Computed values

Formula & Method & Remark & Zero-point-energy correction to the through-sheet barrier measured from the adsorption minimum [eV] \\
\hline
one Se atom on a free-standing trigonal-prismatic (1H) WS$_{2}$ monolayer with one missing S in each face at the closest possible spacing & r²SCAN+rVV10 & bonds of the sheet break open; assumes that the spin changes freely & 0.00 \\